At the hybrid DFT (HSE06) level, CuAu-ordered AlAs2Ga (space group P-4m2) shows a calculated minimum direct energy gap of 1.91 eV.